Computed values

In experiments on SrZn5 (P6/mmm), a = 5.549, c = 4.283 Å (D2d).
Q: What does GGA-PBEsol give for SrZn5 (space group P6/mmm)?
A: The crystal density is 6.471 g cm⁻³, the average nearest-neighbour interatomic distance is 2.697 Å, the a-axis lattice constant is 5.423 Å, the lattice parameter c is 4.177 Å and the Sr-site bond length averaged over the 18 nearest neighbours is 3.325 Å.

Task: estimate the GGA-PBEsol result for ScBa2TaO6 (space group P4/mmm).
Answer: crystal density 7.113 g cm⁻³, average nearest-neighbour interatomic distance 2.183 Å, a-axis lattice constant 5.832 Å, lattice parameter c 4.094 Å and average Ba-site bond length (first coordination sphere) 2.907 Å

Task: estimate the rev-vdW-DF2 result for trigonal CGeSnZr (space group P3m1, trigonal).
Answer: crystal density 6.013 g cm⁻³, average nearest-neighbour interatomic distance 2.362 Å, a-axis lattice constant 3.481 Å, lattice parameter c 15.50 Å and average Zr-site bond length (first coordination sphere) 2.558 Å

Measurements on BiPS4 (Ibca) find a density of 4.18 g/cm³ (single crystal, directly measured density).
Task: estimate the LDA result for tetragonal BiPS4 (space group I-4, tetragonal).
Answer: crystal density 4.514 g cm⁻³, average nearest-neighbour interatomic distance 2.178 Å, a-axis lattice constant 6.297 Å, lattice parameter c 6.831 Å and Bi-site bond length averaged over the 4 nearest neighbours 2.801 Å

Measurements on Sn (A5, I41/amd) find a density of 7.3 g/cm³ (298 K).
Task: estimate the r²SCAN result for BC8 Sn.
Answer: crystal density 6.117 g cm⁻³, average nearest-neighbour interatomic distance 2.840 Å, a-axis lattice constant 8.019 Å and minimum pair distance r_min around Sn sites 2.840 Å

Task: estimate the GGA-PBEsol result for orthorhombic CHfN3Nb3 (space group Amm2, orthorhombic).
Answer: crystal density 9.756 g cm⁻³, average nearest-neighbour interatomic distance 2.186 Å, a-axis lattice constant 3.124 Å, cell parameter along the b axis 6.264 Å, lattice parameter c 8.893 Å and Nb-site bond length averaged over the 6 nearest neighbours 2.219 Å

Q: What does PBE+D3(BJ) give for AlGa3B4N4P4 (space group P-6m2)?
A: The crystal density is 3.250 g cm⁻³, the average nearest-neighbour interatomic distance is 1.834 Å, the a-axis lattice constant is 6.377 Å, the lattice parameter c is 6.663 Å and the P-site bond length averaged over the 3 nearest neighbours is 1.841 Å.

Q: What does GGA-PBEsol give for cubic Ni2Sc (space group Fd-3m, cubic) (-1% (001) biaxial strain)?
A: The crystal density is 6.882 g cm⁻³, the average nearest-neighbour interatomic distance is 2.524 Å, the shortest Ni–neighbor distance in the first coordination shell is 2.385 Å, the longest Ni bond length in the first coordination shell is 2.410 Å and the strain component in the direction normal to (001) is 1.109 %.

Q: What does GGA-PBE give for In6BAs7 (space group R3m)?
A: The crystal density is 5.287 g cm⁻³, the average nearest-neighbour interatomic distance is 2.552 Å, the a-axis lattice constant is 4.262 Å, the lattice parameter c is 73.32 Å and the B-site bond length averaged over the 4 nearest neighbours is 2.416 Å.

Task: estimate the GGA-PBE result for monoclinic HfS8SnZr2 (space group C2/m, monoclinic).
Answer: crystal density 4.229 g cm⁻³, average nearest-neighbour interatomic distance 2.571 Å, a-axis lattice constant 12.77 Å, cell parameter along the b axis 7.419 Å, lattice parameter c 7.422 Å and conventional unit-cell parameter β 124.7 deg

Task: estimate the r²SCAN result for orthorhombic LaNaO6Ti2 (space group Imm2, orthorhombic).
Answer: crystal density 5.093 g cm⁻³, average nearest-neighbour interatomic distance 2.044 Å, a-axis lattice constant 5.474 Å, cell parameter along the b axis 7.687 Å, lattice parameter c 5.480 Å and minimum pair distance r_min around Ti sites 1.948 Å

Task: estimate the GGA-PBE result for SrCaTi2O6 (space group P4/mmm).
Answer: crystal density 4.425 g cm⁻³, average nearest-neighbour interatomic distance 2.110 Å, a-axis lattice constant 3.914 Å, lattice parameter c 7.824 Å and Ti-site bond length averaged over the 6 nearest neighbours 1.957 Å

As measured, SiY (Bf, Cmcm) has a density of 4.5 g/cm³.
Task: estimate the GGA-PBE result for cubic SiY (space group Fm-3m, cubic).
Answer: crystal density 3.955 g cm⁻³, average nearest-neighbour interatomic distance 2.907 Å, a-axis lattice constant 5.813 Å and minimum pair distance r_min around Y sites 2.907 Å

Q: What does GGA-PBEsol give for CdCu4S5 (space group R3m)?
A: The crystal density is 4.806 g cm⁻³, the average nearest-neighbour interatomic distance is 2.250 Å, the a-axis lattice constant is 3.667 Å, the lattice parameter c is 46.91 Å and the Cu-site bond length averaged over the 4 nearest neighbours is 2.239 Å.

Q: What does GGA-PBE give for rhombohedral Ag2NbO6Ta (space group R-3, rhombohedral)?
A: The crystal density is 7.828 g cm⁻³, the average nearest-neighbour interatomic distance is 2.095 Å, the a-axis lattice constant is 5.557 Å, the lattice parameter c is 13.94 Å and the Ag-site bond length averaged over the 3 nearest neighbours is 2.446 Å.

Task: estimate the r²SCAN result for tetragonal BaO6SrTiZr (space group P4/nmm, tetragonal).
Answer: crystal density 5.708 g cm⁻³, average nearest-neighbour interatomic distance 2.151 Å, a-axis lattice constant 5.742 Å and lattice parameter c 8.119 Å